SrAuSbTe$_3$ [P2$_1$/m, No. 11]; r2SCAN+rVV10; bandgap pressure coefficient α$_P$ 60.4 meV/GPa; calculated band gap volume deformation potential -2.20 eV; calculated change in the smallest direct energy gap per unit volumetric strain -3.29 eV; bulk modulus of elasticity 36.4 GPa
β-PtI$_2$ [P2$_1$/c, No. 14]; r2SCAN+rVV10; bandgap pressure coefficient α$_P$ -99.5 meV/GPa; calculated band gap volume deformation potential 1.76 eV; calculated change in the smallest direct energy gap per unit volumetric strain 1.82 eV; bulk modulus of elasticity 17.7 GPa
La$_2$CuPtO$_6$ [P2$_1$/c, No. 14]; r2SCAN meta-GGA; bandgap pressure coefficient α$_P$ -24.6 meV/GPa; calculated band gap volume deformation potential 3.82 eV; calculated change in the smallest direct energy gap per unit volumetric strain 0.27 eV; volume dependence of the magnetic moment, ∂ln m/∂ln V 0.09; bulk modulus of elasticity 156 GPa
CoV$_2$O$_6$ [P2$_1$/c, No. 14]; r2SCAN+U; bandgap pressure coefficient α$_P$ -21.1 meV/GPa; calculated band gap volume deformation potential 2.46 eV; calculated change in the smallest direct energy gap per unit volumetric strain 2.47 eV; volume dependence of the magnetic moment, ∂ln m/∂ln V 0.09; bulk modulus of elasticity 117 GPa
SiBr4 [P21/c]; r2SCAN+rVV10; bandgap pressure coefficient α$_P$ -13.7 meV/GPa; calculated band gap volume deformation potential 0.11 eV; calculated change in the smallest direct energy gap per unit volumetric strain 0.06 eV; bulk modulus of elasticity 8.0 GPa
Dion–Jacobson layered perovskite CsBiNb2O7; r2SCAN meta-GGA; bandgap pressure coefficient α$_P$ -13.0 meV/GPa; calculated band gap volume deformation potential 0.80 eV; calculated change in the smallest direct energy gap per unit volumetric strain -1.02 eV; bulk modulus of elasticity 61.3 GPa
C20H17N3O3 [P1]; r2SCAN+rVV10; bandgap pressure coefficient α$_P$ 78.0 meV/GPa; calculated band gap volume deformation potential -0.93 eV; calculated change in the smallest direct energy gap per unit volumetric strain -1.10 eV; bulk modulus of elasticity 12.0 GPa
brownmillerite Ca$_2$Fe$_2$O$_5$; r2SCAN+U; bandgap pressure coefficient α$_P$ -23.1 meV/GPa; calculated band gap volume deformation potential 3.17 eV; calculated change in the smallest direct energy gap per unit volumetric strain 2.61 eV; volume dependence of the magnetic moment, ∂ln m/∂ln V 0.09; bulk modulus of elasticity 138 GPa
BaF2 [P-62m]; r2SCAN meta-GGA; bandgap pressure coefficient α$_P$ 34.9 meV/GPa; calculated band gap volume deformation potential -2.39 eV; calculated change in the smallest direct energy gap per unit volumetric strain -2.39 eV; bulk modulus of elasticity 68.4 GPa [experimental value: BaF2 (Fm-3m): bulk modulus 56.82 GPa (298 K, isothermal)]
YAgZnF$_6$ [P$\bar{3}$1c, No. 163]; r2SCAN meta-GGA; bandgap pressure coefficient α$_P$ -55.8 meV/GPa; calculated band gap volume deformation potential 2.08 eV; calculated change in the smallest direct energy gap per unit volumetric strain 2.08 eV; bulk modulus of elasticity 37.3 GPa
pekovite (SrSi$_2$B$_2$O$_8$); r2SCAN meta-GGA; bandgap pressure coefficient α$_P$ 62.2 meV/GPa; calculated band gap volume deformation potential -5.57 eV; calculated change in the smallest direct energy gap per unit volumetric strain -5.61 eV; bulk modulus of elasticity 89.7 GPa
ordered W$_{0.5}$Mo$_{0.5}$F$_3$ [R$\bar{3}$, No. 148]; r2SCAN+U; bandgap pressure coefficient α$_P$ -17.1 meV/GPa; calculated band gap volume deformation potential 0.40 eV; calculated change in the smallest direct energy gap per unit volumetric strain 0.31 eV; volume dependence of the magnetic moment, ∂ln m/∂ln V 0.00; bulk modulus of elasticity 23.6 GPa